amorphous oxide with a metal composition of In:Ga:Zn = 1:3:6, Zn atom (bonded to 4 O and 1 H; to 4 O without the defect; 1.72 Å from the defect) at interstitial H (charge -1; as H on metal; nearest metals Zn at 1.7 Å, Zn at 1.7 Å, Zn at 3.1 Å, Zn at 3.1 Å and Zn at 3.3 Å) / r2SCAN (remark: such values missed their lab check; a learned potential made the glass; usually not the lowest form at this charge) / zinc-67 quadrupolar coupling C_Q: 12.3 MHz / quadrupolar asymmetry parameter ηQ: 0.70
amorphous In-Zn oxide (In:Zn = 1:2), Zn atom (bonded to 4 O; 2.97 Å from the defect) at interstitial H (charge +1; as a hydroxyl; nearest metals Zn at 2.5 Å, Zn at 2.6 Å, Zn at 2.6 Å, Zn at 2.7 Å and Zn at 2.9 Å) / r2SCAN (remark: such values missed their lab check; a learned potential made the glass) / zinc-67 quadrupolar coupling C_Q: 16.7 MHz / quadrupolar asymmetry parameter ηQ: 0.26
amorphous GaZnO_x (Ga/Zn = 2/1), Zn atom (bonded to 4 O; 2.54 Å from the defect) at interstitial H (charge +1; as a hydroxyl; nearest metals Zn at 2.4 Å, Zn at 2.5 Å, Ga at 2.6 Å, Zn at 2.7 Å and Ga at 3.0 Å) / LAK on r2SCAN geometries (remark: such values missed their lab check; a learned potential made the glass; includes a lasting rearrangement of the glass) / zinc-67 quadrupolar coupling C_Q: 16.3 MHz
a-InGaZnO4 (low density, 5.53 g/cc), Zn atom (bonded to 4 O; to 5 O without the defect; 3.29 Å from the defect) at interstitial H (charge +1; as a hydroxyl; nearest metals Ga at 2.3 Å, Zn at 2.3 Å, Zn at 2.7 Å, Ga at 2.8 Å and In at 3.0 Å) / HSE06 on r2SCAN geometries (remark: such values missed their lab check; a learned potential made the glass) / zinc-67 quadrupolar coupling C_Q: 24.2 MHz